1. In4AlP3As2 (space group Cm), neutral P vacancy (next to 1 Al and 3 In), 30-atom cell: r2SCANh+D4 largest on-site spin moment 0.089 Bohr magnetons